Q: What does SevenNet-l3i5 (machine-learned potential) give for TiMoWO9 [P4mm]?
A: The frequency of the lowest Γ-point optical mode (negative values denote imaginary frequencies) is -149.4 1/cm.